DFT results

## tetragonal Sr2Zn3GaGe4 (space group P-4m2, #115)
DFT-r2SCAN results
remark: metallic, and in good metals electrons carry most of the heat
bulk over shear modulus: 2.17
longitudinal sound speed: 4.16 km/s
transverse sound speed: 2.22 km/s
mean sound speed: 2.48 km/s
Debye temperature: 269 K
minimum lattice thermal conductivity: 0.64 W/(m K)